First-principles data

At the optB86b-vdW on r²SCAN geometries level, dissolved Nb in Ni₂Si (Pnma, orthorhombic) (rich limits set by the pure elements or spontaneous vacancies, ignoring other compounds) (remark: the same calculation in r2SCAN missed its lab check) shows an activation energy for Ni-vacancy-mediated diffusion at equilibrium under Ni-rich conditions, referenced to the most stable site of 3.44 eV and an activation energy for Ni-vacancy-mediated diffusion at equilibrium under Si-rich conditions, referenced to the most stable site of 1.87 eV.

At the optB86b-vdW on r²SCAN geometries level, dissolved Sb in NiAl (Pm3̄m, cubic) (rich limits set by the pure elements or spontaneous vacancies, ignoring other compounds) (remark: the same calculation in r2SCAN missed its lab check; may not be converged with the cell's size; this route is in doubt) shows an activation energy for Ni-vacancy-mediated diffusion at equilibrium under Ni-rich conditions, referenced to the most stable site of 6.10 eV and an activation energy for Ni-vacancy-mediated diffusion at equilibrium under Al-rich conditions, referenced to the most stable site of 2.91 eV.